We ran DFT-r2SCAN on Cu3Au-type ZrPt3 (-1.5% biaxial strain in the (001) plane) and found that its density is 17.54 g/cm³, its mean distance to the nearest neighbour is 2.801 Å, its shortest distance from Pt to its first shell of neighbours is 2.801 Å, its longest distance from Pt to its first shell of neighbours is 2.844 Å and its strain normal to the (001) plane is 1.470 %. We ran TM on tetragonal Ca4 Ga4 O13 Sc2 in I-42m (remark: doubtful: the cell isn't fully relaxed) and found that its formation energy is -2.56 eV/atom. We ran PET-MAD-S 1.6 (machine-learned potential) on cubic Rh7 Ta1 in Fm-3m and found that its volume is 14.1 Å³/atom. When monoclinic Al3 C1 Hf6 N2 in C2/m is calculated with DFT-PBEsol, the density of states within about 0.4 eV of the Fermi level is 0.319 states/eV per atom, the shear modulus (Hill average) is 99.00 GPa, the Young's modulus (Hill average) is 244.4 GPa, the highest zone-centre vibration of the computed cell is 645.5 cm⁻¹, the Poisson's ratio (Hill average) is 0.235 and the longitudinal speed of sound in a polycrystal is 5.212 km/s. We ran rev-vdW-DF2 on tetragonal Rh1 Ti2 in I4/mmm (-3% uniaxial strain along [001]) and found that its lowest optical phonon at the zone centre (negative if imaginary) is 174.9 cm⁻¹. When tetragonal Ga1 Mn2 Ta1 in P4/mmm is calculated with PBEsol+SOC, the calculated band gap is 0.00 eV. We ran DFT-r2SCAN on orthorhombic Ge2 Pd3 Pt1 Si2 in Amm2 (on the lattice of PtNi3Ge2Si2) and found that its calculated band gap is 0.00 eV. When Hg7S4Se3 in R3m is calculated with PET-OMat-S (machine-learned potential), the elastic constant C44 is 13.52 GPa, the Poisson's ratio (Hill average) is 0.344, the longitudinal speed of sound in a polycrystal is 2.975 km/s, the transverse speed of sound in a polycrystal is 1.451 km/s and the elastic Debye temperature is 158.6 K. We ran DFT-PBEsol on monoclinic Bi1 Ga1 S3 in P2_1/m and found that its bulk modulus is 41 GPa. When Ti2HfNbRu4 in P4/mmm is calculated with DFT-HSE06, the volume is 15.2 Å³/atom. We ran DFT-HSE06 on cubic Pd3 Si1 in Pm-3m and found that its bulk modulus is 194 GPa. We ran DFT-r2SCAN on EuCoGe3 in I4mm and found that its lowest optical phonon at the zone centre (negative if imaginary) is 94.56 cm⁻¹. We ran HISS on hexagonal Al6 Co1 Ge2 in P-62m and found that its calculated band gap is 0.00 eV. We ran DFT (LDA) on ZrTiTe4 in C2/m and found that its lowest optical phonon at the zone centre (negative if imaginary) is 76.84 cm⁻¹. When tetragonal Ba1 Cu1 Ga1 in P4/nmm is calculated with DFT-PBEsol, the density of states within about 0.2 eV of the Fermi level is 0.734 states/eV per atom, the Drude plasma energy (mean over directions) is 3.908 eV, the Drude plasma energy (in the basal plane) is 4.590 eV, the Drude plasma energy (along c) is 1.920 eV, the resistivity times mean free path, ρλ (mean over directions) is 15.72 10⁻¹⁶ Ω m² and the resistivity times mean free path, ρλ (in the basal plane) is 11.42 10⁻¹⁶ Ω m². When tetragonal Al2 Si1 Te1 in I-42d (+2.25% shear strain between [001] and [100]) is calculated with DFT-r2SCAN, the lowest optical phonon at the zone centre (negative if imaginary) is 80.99 cm⁻¹.